trigonal Cd5HgSe4Te2 (P3m1) by SevenNet-0 (machine-learned potential) => lowest zone-centre optic mode frequency (negative when imaginary) 16.14 cm^-1
ZnTiF6 (Fm-3m) by HSE => cell volume per atom 14.7 A^3/atom